Calculated properties

| Compound | Symmetry | Functional | Result |
|---|---|---|---|
| Sn3Te2Se | P-3m1, #164 | r2SCAN+rVV10 | plasmonic quality −ε1/ε2 at 633 nm 0.18; sunlight absorbed by an opaque piece 33 %; daylight through a 10 nm film 9 %; width of hyperbolic range 0.00 eV; mean interband ε2 from 800 to 2500 nm 37 |
| V3Zn2N | P4132 | DFT (r2SCAN) | plasmonic quality −ε1/ε2 at 633 nm 0.03; sunlight absorbed by an opaque piece 42 %; daylight through a 10 nm film 22 %; mean interband ε2 from 800 to 2500 nm 45 |
| Ti6RuZn5 | Cmmm, #65 | DFT (r2SCAN) | plasmonic quality −ε1/ε2 at 633 nm 0.03; sunlight absorbed by an opaque piece 43 %; daylight through a 10 nm film 21 %; width of hyperbolic range 0.00 eV; mean interband ε2 from 800 to 2500 nm 39 |
| BaRh2In2 | Fddd, #70 | DFT (r2SCAN) | plasmonic quality −ε1/ε2 at 633 nm 0.17; sunlight absorbed by an opaque piece 45 %; daylight through a 10 nm film 31 %; width of hyperbolic range 0.00 eV; mean interband ε2 from 800 to 2500 nm 36 |